HSE06 ΔSCF on r2SCAN+rVV10 geometries gives a Hf atom (bonded to 3 N and 5 C, and to F of the surface) of intact adsorbed HfCp(NMe2)3 on Si(100)-(2×1), with one F on each dimer atom (coverage 0.85 per nm²) (remark: its lab check passed, but had no case like this; partly dissociated, with a bond stretched by over 18%; its calibration, in a metal, may not carry over; at best metastable, as a reacted form is lower; less sure for a transition metal in a compound) a core-level Hf 4f7/2 binding energy (from the vacuum level of the adsorbate-free surface, calibrated to one measured line) of 21.90 eV.
r2SCAN-D4/SMD//B3LYP-D4 gives NH4⁺-assisted W–O cleavage by aqueous HF2⁻ in the WO2(OH)-OWO2OH model of WO3 (3 further explicit waters, etchant at 1 mol/L, its parts already together, a path on which the metal first binds the new group) (remark: this method missed its lab check; in ωB97M-V/SMD it lies below a neighboring minimum, so is no barrier from that side; includes the metal's uptake of water; the metal may hold too few waters; forms with a further bridge, which can be much lower, were left out) a Gibbs energy of the first transition state relative to the separated reactants (W-F forms and H transfer, 25 °C) of -44.8 kJ/mol.
PBEsol on r2SCAN geometries gives dissolved Cd in TaN in P-6m2 (rich limits set by the pure elements or spontaneous vacancies, ignoring other compounds) (remark: not checked against measurements; a structure wasn't relaxed in its final electronic state; a lower, disordered structure isn't counted; this route is in doubt) an equilibrium activation energy of diffusion as an interstitial, from its most stable site (Ta-rich) of 12.00 eV and an equilibrium activation energy of diffusion as an interstitial, from its most stable site (N-rich) of 14.67 eV.
r²SCAN gives an O atom (bonded to 3 Ga; 3.33 Å from the defect) at interstitial H (charge +1; as a hydroxyl; nearest metals Ga at 2.3 Å, Ga at 2.5 Å, Ga at 2.5 Å, Ga at 2.7 Å and Zn at 2.8 Å) in a-Ga-Zn-O (cation ratio Ga:Zn = 2:1) (remark: such values missed their lab check; a learned potential made the glass; includes a lasting rearrangement of the glass) a quadrupole coupling C_Q of ¹⁷O of 5.56 MHz and a field-gradient asymmetry η of 0.09.
DD-r2SCAN predicts that a C interstitial in β-carborundum (net spin 1 μB at charge +1 and 2 μB at charge 0) (remark: a lower electronic state was found; the spin is unsure; such values missed their lab check) has a vertical emission energy if radiative (electron capture at charge +1) of 0.28 eV, a vertical photoionization energy (electron release from charge 0) of 1.38 eV, a vertical emission energy if radiative (hole capture at charge 0) of 1.22 eV and a vertical photoionization energy (hole release from charge +1) of 2.32 eV.
RPBE on r2SCAN geometries predicts that Hf migration by the vacancy mechanism in NbC in Fm-3m (on Nb's site, paired with a vacancy of Nb) (remark: not checked against measurements; the ideal crystal is unstable in this method) has a solute-vacancy binding energy (positive if they attract) of -0.03 eV.
LAK on r2SCAN geometries predicts that ZnTe:In (F-43m, N_In = 5.6×10²⁰ cm⁻³, 3.12% of Zn sites) (periodic array of neutral dopants, at the undoped r2SCAN+rVV10 lattice, no spin-orbit coupling) (remark: not checked against measurements; the conduction band edge is ill-defined) has a shift on doping of the lowest level into which the conduction band edge splits (minority spin) of -0.115 eV, a spectral weight of the lowest level into which the conduction band edge splits (minority spin) of 49 %, a shift on doping of the second-lowest level into which the conduction band edge splits (minority spin) of 0.044 eV and a spectral weight of the second-lowest level into which the conduction band edge splits (minority spin) of 49 %.
HISS gives interstitial H in amorphous In-Sc oxide (In:Sc = 5:1) (mean over sites) (remark: a learned potential made the glass; not checked against measurements) a transition level below conduction band (+1/-1, counting only the hydride at -1) of -0.68 eV.
TASK predicts that interstitial H near the interface of HfO2 on Si(001) (0.1 Å into the amorphous HfO2 from interface 2, the lower (001) face of Si against HfO2, bonded to 1 O at charge +1, bonded to 1 H at charge -1) (remark: one site in one model; shallow levels aren't counted; the defect moves or rebonds away from this site; its depth differs with its charge) has a stable charge with the Fermi level at the VBM of Si of 1 e and a stable charge with the Fermi level at the CBM of Si of -1 e.
GGA-PBEsol gives the band of the Si-O stretch of OH bonded to Si (mixed with the motion of the slab's own bonds; bend of OH bonded to Si; the higher in wavenumber of 2 such; 6 modes per cell) at the reacting site before the step O-MoOCl3* + NH3 → O-MoOCl2(NH2)* + HCl (earlier: MoOCl4 binds at O-H and loses Cl as HCl) on α-cristobalite SiO2(101) surface with 4.9 single silanol groups per nm² (1.6 nm² cell) (remark: such values missed their lab check in r2SCAN+rVV10) a harmonic wavenumber (intensity-weighted mean) of 957 cm-1.
r2SCAN+rVV10 gives a loss peak (mostly the antisymmetric C-H stretch of CH3 bonded to N) in the infrared difference spectrum (after less before, reacting groups only, field normal to the surface, 20 cm-1 line width) of the step NMe2* → NMe* + CH3* (earlier: NMe2 is adsorbed alone) on bare Mo(110) (1.1 nm² cell) (remark: such values missed their lab check in r2SCAN+rVV10; the product may have lower forms) a harmonic wavenumber of 3029 cm-1.
r2SCAN on r2SCAN+rVV10 geometries predicts that a surface Si atom (bonded to 3 N, and to Ru of the adsorbate; 0.5 Å above the adsorbate-free surface's top heavy atom) beside intact adsorbed RuCp2 on bare β-Si3N4 (10-10) surface (coverage 0.76 per nm²) has a Bader charge of Si (ground state) of 2.59 e and a Bader charge of Si (with the core hole, counting its charge) of 2.31 e.
PBEsol on HSE06 geometries gives Ti at the Al position paired with Ga at the Al position in wurtzite aluminium nitride (charge 0, spin 1/2, about C1 symmetry, nucleus: Al with 4 N at 1.87 to 1.89 Å, 3.19 Å from the atom with the most spin) a quadrupole coupling eQVzz/h of ²⁷Al of 1.74 MHz and a net spin on the atom (in its Voronoi cell) of 0.007 electrons.
r2SCAN+rVV10 gives an N atom (in C3H9AlN; bonded to 3 C and Al) of reacted AlH3(NMe3) (split into C3H11AlN (on Ir and O) and H (on Ir)) on (2×2)-O_fcc/Ir(111) at θ_O = 0.25 (coverage 0.98 per nm²) (remark: other products may be lower) a bond length N-C of 1.49 Å, a bond length N-Al of 1.99 Å and a height above the adsorbate-free surface's top heavy atom of 2.6 Å.
PBE0-D3(BJ)//ωB97X-D3(BJ) predicts that the gas-phase ligand exchange MoH3Cl + SiH4 → MoH4 + SiH3Cl (remark: not checked against measurements) has a reaction enthalpy at 298 K of 72.0 kJ/mol.
rev-vdW-DF2 gives the band of the symmetric N-C stretch of CH3 bonded to N (one mode per cell) at the reacting site after the step SiMe3(NMe2) → SiMe3* + NMe2* on Au(111) (clean) (1.2 nm² cell) (remark: such values missed their lab check in r2SCAN+rVV10; the real surface's full reconstruction is left out; the product may have lower forms) a harmonic wavenumber of 891 cm-1.